DFT results

Within HSE06, Br substituting for O in cubic Sc₂O₃ (μ_i = μ_i(pure element) for every species) (remark: not checked against measurements) is found to have a formation energy with Fermi level in mid gap of 5.09 eV, a most stable charge with Fermi level in mid gap of 1 e, a formation energy with Fermi level at valence band top (charge +3) of 1.05 eV, a formation energy with Fermi level at valence band top (charge +2) of 1.61 eV, a formation energy with Fermi level at valence band top (charge +1) of 2.24 eV and a formation energy with Fermi level at valence band top (charge 0) of 7.24 eV.

An ordered monolayer of the carboxylic acid C5H10O2 (R-COOH → RCOO* + ½ H2, R = butyl) on pristine (001) surface of β-Mo₂N was studied in BEEF-vdW on rev-vdW-DF2 geometries (remark: not checked against measurements; r2SCAN+rVV10's magnetism here may be an artefact; the uncoated surface has a lower, rebuilt form; a small difference, which magnifies errors), where its reaction energy per added molecule (on going from 3.69 to 5.54 per nm², negative if favourable) equals -2.1 eV.